crystal  space group  case  functional  remark  surface energy σ [J m⁻²]  experimental value
tetragonal BNbO4 (110) surface  I41/amd  slab thickness = 8.8 Å  DFT (PBE)  doubtful: it includes the strain energy of another functional's geometry  1.17  -
wurtzite AlN  P63mc  (11-20) surface, 7.8 Å film  MEAM (force field)  -  1.79  -
tetragonal ZrGeO4 (zirconium germanate)  I41/a  (001)-oriented surface, slab thickness = 5.3 Å  PET-OMAD-S (machine-learned potential)  -  1.03  -
AlB2-type TiB2  P6/mmm  (11-20) surface, 7.5 Å film  SevenNet-0 (machine-learned potential)  -  3.34  -
orthorhombic MgGeAs2 (magnesium germanium arsenide)  Pna21  (010)-oriented surface, slab thickness = 12.6 Å  SCAN  doubtful: it includes the strain energy of another functional's geometry  0.58  -
tetragonal PtCuAl4 (100) surface  I422  slab thickness = 12.1 Å  EAM (force field)  -  1.25  -
monoclinic Al2GeSiO7 (010) surface  Cm  slab thickness = 7.8 Å  r2SCAN meta-GGA  doubtful: it includes the strain energy of another functional's geometry  1.81  -
GeSiO4  Cmmm  (010) surface, 9.2 Å film  DFT (PBE)  -  1.04  -
tetragonal MnFeNi (110) surface  I4mm  slab thickness = 8.6 Å  r2SCAN+rVV10  doubtful: it includes the strain energy of another functional's geometry  1.44  -
CaPd2As2  I4/mmm  (100) surface, 6.5 Å film  PET-OMat-S (machine-learned potential)  -  0.68  -
orthorhombic MnCo3 (110) surface  Pmmm  slab thickness = 6.1 Å  PET-OMat-S (machine-learned potential)  -  2.21  -
orthorhombic TiGeO4 (100) surface  Pmn21  slab thickness = 4.4 Å  LDA+U  doubtful: it includes the strain energy of another functional's geometry  2.51  -
rhombohedral Ga5P2As2Sb (11-20) surface  R3m  slab thickness = 4.1 Å  PET-MAD-S 1.6+D3(BJ) (machine-learned potential)  -  0.67  -
B1 vanadium monocarbide (001) surface  -  slab thickness = 16.5 Å  SevenNet-0 (machine-learned potential)  -  1.46  VC (Fm-3m): mean surface energy = 1.35 J/m²
Li2RuSb2  Cmcm  (010) surface, 7.0 Å film  DFT-LDA  -  0.25  -
monoclinic Sc3In2GaN6 (100) surface  C2/m  slab thickness = 14.5 Å  DFT (PBE)  -  1.66  -
gamma-triphosphorus pentanitride (100) surface  -  slab thickness = 5.2 Å  DFT (PBEsol)  -  1.89  -
C40 niobium disilicide (0001) surface  -  slab thickness = 13.2 Å  PET-OMAD-S (machine-learned potential)  -  2.13  -
W3Mo2  C2/m  (110) surface, 12.6 Å film  DFT (PBEsol)  -  3.58  -
orthorhombic Cr3B4 (100) surface  Immm  slab thickness = 4.3 Å  DFT (PBEsol)  doubtful  4.09  -
MoIr  P-6m2  (11-20) surface, 8.3 Å film  MACE-MPA-0 (machine-learned potential)  -  3.00  -
trigonal Ga2AlSbAs2 (11-20) surface  P3m1  slab thickness = 8.2 Å  r2SCAN meta-GGA  -  0.63  -
trigonal GaAlAs2 (11-20) surface  P3m1  slab thickness = 16.0 Å  r2SCAN meta-GGA  -  0.71  -
hexagonal ZrN (zirconium mononitride)  P63/mmc  (10-10)-oriented surface, slab thickness = 11.0 Å  DFT (PBEsol)  -  1.78  -
orthorhombic In3Al2As2Sb3 (100) surface  Imm2  slab thickness = 4.4 Å  SevenNet-l3i5 (machine-learned potential)  -  0.35  -
PdCo2Si6  P-3m1  (10-11) surface, 9.3 Å film  MACE-MPA-0 (machine-learned potential)  -  1.21  -
tetragonal Co2ZrSi2 (100) surface  I4/mmm  slab thickness = 7.4 Å  DFT (PBEsol)  -  2.90  -
TiIrSi2  P21/m  (010) surface, 4.0 Å film  DFT (PBE)  doubtful: it includes the strain energy of another functional's geometry  1.40  -
orthorhombic CaMgSi (calcium magnesium silicide)  Pnma  (010)-oriented surface, slab thickness = 4.4 Å  DFT (PBEsol)  -  0.97  -
CrTe  Fm-3m  (001) surface, 11.4 Å film  DFT (PBE)  -  0.30  -
ZnTe  F-43m  (110) surface, 13.1 Å film  r2SCAN meta-GGA  -  0.32  surface energy = 0.56 J/m² ((110) face, fracture energy, fracture experiments)
Al2O3  R-3  (11-20) surface, 9.6 Å film  DFT-LDA  doubtful: it includes the strain energy of another functional's geometry  2.32  Al2O3 (phase not stated): mean surface energy = 0.905 J/m² (face)